Simulation summary

Q: What does PBE give for substitutional boron on the zinc site (site 1 of 2) in rhombohedral Zn2HfSnO6 (space group R3, no. 146) (substitution level 1/8)?
A: The lattice constant a is 5.315 Å, the lattice constant c is 14.69 Å, the mean distance from the doped site to its 3 nearest neighbours is 1.416 Å and the change in volume per atom is 0.979 %.

Q: What does PBE give for substitutional zinc on the aluminum site (site 2 of 3) in trigonal Ga3Al3As5Sb (space group P3m1, no. 156) (substitution level 1/12)?
A: The lattice constant a is 4.094 Å, the lattice constant c is 20.39 Å, the mean distance from the doped site to its 4 nearest neighbours is 2.485 Å and the change in volume per atom is -0.425 %.

Q: What does HSE06@PBE give for a (110)-oriented surface of orthorhombic HfSnS4 (space group Imma, no. 74) (10.3 Å thick film)?
A: The ionization potential is 6.8 eV.

Task: estimate the PBEsol result for substitutional germanium on the arsenic site (site 1 of 2) in monoclinic Al7P2As2Sb3 (space group Cm, no. 8) (substitution level 1/6).
Answer: substitution energy 1.5 eV